Computed values

Task: estimate the MACE-MPA-0 (machine-learned potential) result for a cubic Pd-Cd compound PdCd3(111) slab (space group Pm-3m) (9.6 Å thick film).
Answer: surface energy per unit area 0.56 J m⁻²

Q: What does DFT (PBEsol) give for a KO3Cl phase II(11-20) slab (space group R3m) (11.4 Å thick film)?
A: The surface energy per unit area is 0.13 J m⁻².

Task: estimate the PBE+D3(BJ) result for the (11-20) surface of BeZn3S3Se (space group P3m1) (3.7 Å film) (remark: doubtful: it includes the strain energy of another functional's geometry).
Answer: surface energy per unit area 0.46 J m⁻²

Task: estimate the DFT (PBE) result for a MnP-type palladium monosilicide(001) slab (space group Pnma) (12.2 Å thick film) (remark: doubtful: it includes the strain energy of another functional's geometry).
Answer: surface energy per unit area 1.54 J m⁻²

Q: What does DFT (PBEsol) give for the (010) face of orthorhombic PtGe2 (platinum digermanide) (space group Pnnm) (15.5 Å thick film)?
A: The surface energy per unit area is 1.30 J m⁻².

Q: What does PET-OMAD-S (machine-learned potential) give for a tetragonal Au-Cu compound Au3Cu(110) slab (space group P4/mmm) (4.1 Å thick film)?
A: The surface energy per unit area is 1.33 J m⁻².

Q: What does MACE-MPA-0 (machine-learned potential) give for a rhombohedral Pb3Cd2SeTe4(11-20) slab (space group R-3m) (4.4 Å thick film)?
A: The surface energy per unit area is 0.08 J m⁻².

Task: estimate the rSCAN result for a monoclinic TaNO(100) slab (space group C2/m) (12.4 Å thick film) (remark: doubtful: it includes the strain energy of another functional's geometry).
Answer: surface energy per unit area 1.10 J m⁻²

Task: estimate the DFT (PBEsol) result for an orthorhombic In2GaP2As(010) slab (space group Imm2) (18.4 Å thick film).
Answer: surface energy per unit area 0.72 J m⁻²

Task: estimate the PBE+D4 result for a trigonal InGaPAs(11-20) slab (space group P3m1) (6.1 Å thick film) (remark: doubtful: it includes the strain energy of another functional's geometry).
Answer: surface energy per unit area 0.68 J m⁻²

Q: What does DFT (r2SCAN) give for a vacancy-ordered double perovskite cesium hexaiodoplatinate(111) slab (19.5 Å thick film)?
A: The surface energy per unit area is 0.08 J m⁻².

Q: What does DFT (PBEsol) give for a L12 Au3Ag(111) slab (4.7 Å thick film)?
A: The surface energy per unit area is 1.00 J m⁻².

Task: estimate the SevenNet-l3i5 (machine-learned potential) result for the (11-20) surface of BiSb (space group R3m) (11.1 Å film).
Answer: surface energy per unit area 0.35 J m⁻²

Task: estimate the r²SCAN+SOC result for a rhombohedral ordered Cd0.5Hg0.5S(11-20) slab (space group R3m) (8.4 Å thick film) (remark: doubtful: it includes the strain energy of another functional's geometry).
Answer: surface energy per unit area 0.33 J m⁻²

Q: What does PET-OMAD-S (machine-learned potential) give for an orthorhombic ordered Ga0.5Al0.5N(100) slab (space group Pmn21) (6.3 Å thick film)?
A: The surface energy per unit area is 2.06 J m⁻².

Task: estimate the revPBE result for a wurtzite gallium(III) antimonide(11-20) slab (space group P63mc) (8.8 Å thick film) (remark: doubtful: it includes the strain energy of another functional's geometry).
Answer: surface energy per unit area 0.30 J m⁻²

Q: What does DFT (PBEsol) give for the (010) surface of In2AlN3 (space group Imm2) (15.2 Å film)?
A: The surface energy per unit area is 1.66 J m⁻².

Q: What does revPBE give for the (110) surface of Fe2PtPd (space group Pmmm) (4.3 Å film) (remark: doubtful: it includes the strain energy of another functional's geometry)?
A: The surface energy per unit area is 1.45 J m⁻².

Task: estimate the SCAN result for the (111) surface of L12 Pd3Sn (space group Pm-3m) (9.2 Å film) (remark: doubtful: it includes the strain energy of another functional's geometry).
Answer: surface energy per unit area 1.31 J m⁻²

Q: What does revPBE give for a monoclinic ordered Zr0.5Ti0.5Si(010) slab (space group P21/m) (3.7 Å thick film) (remark: doubtful: it includes the strain energy of another functional's geometry)?
A: The surface energy per unit area is 1.68 J m⁻².

Q: What does DFT (PBE) give for the (11-20) surface of AgRu (space group P-6m2) (4.0 Å film)?
A: The surface energy per unit area is 1.50 J m⁻².

Task: estimate the MACE-MPA-0 (machine-learned potential) result for an orthorhombic lead tin sulfide Pb4SnS5(010) slab (space group Immm) (11.6 Å thick film).
Answer: surface energy per unit area 0.10 J m⁻²

Q: What does DFT (PBEsol) give for a beta-tin(IV) nitride(0001) slab (space group P63/m) (8.7 Å thick film) (remark: doubtful: it includes the strain energy of another functional's geometry)?
A: The surface energy per unit area is 1.69 J m⁻².

Q: What does revPBE give for the (100) surface of beta-tin-type InSb (space group I-4m2) (9.0 Å film) (remark: doubtful: it includes the strain energy of another functional's geometry)?
A: The surface energy per unit area is 0.25 J m⁻².

Q: What does DFT (PBE) give for the (001) surface of rock-salt LaSb (space group Fm-3m) (9.8 Å film)?
A: The surface energy per unit area is 0.49 J m⁻².

Task: estimate the SevenNet-l3i5 (machine-learned potential) result for a L10 NiZn(110) slab (5.8 Å thick film).
Answer: surface energy per unit area 1.44 J m⁻²

Q: What does PBE+D3(BJ) give for a monoclinic cadmium mercury zinc selenide CdHg4ZnSe6(010) slab (space group Cm) (19.2 Å thick film) (remark: doubtful: it includes the strain energy of another functional's geometry)?
A: The surface energy per unit area is 0.39 J m⁻².

Q: What does DFT (PBEsol) give for a hexagonal sodium molybdenum selenide NaMo3Se3(0001) slab (space group P63/m) (6.7 Å thick film)?
A: The surface energy per unit area is 1.08 J m⁻².

Q: What does DFT (PBE) give for the (010) surface of HfIn (space group Pnma) (8.2 Å film) (remark: doubtful: it includes the strain energy of another functional's geometry)?
A: The surface energy per unit area is 1.30 J m⁻².

Task: estimate the DFT (PBEsol) result for a monoclinic tantalum manganese germanide TaMnGe4(100) slab (space group C2/m) (8.2 Å thick film).
Answer: surface energy per unit area 1.22 J m⁻²

Task: estimate the DFT (PBEsol) result for a rhombohedral TiHfCN(11-20) slab (space group R3m) (9.5 Å thick film) (remark: doubtful: it includes the strain energy of another functional's geometry).
Answer: surface energy per unit area 3.50 J m⁻²

Task: estimate the DFT (PBEsol) result for a rhombohedral ordered HgS0.5Te0.5(11-20) slab (space group R3m) (4.4 Å thick film).
Answer: surface energy per unit area 0.12 J m⁻²